MgNb₂Se₄ (100) (space group No. 60) by DFT (r2SCAN) -> valence band maximum below the vacuum level 2.86 eV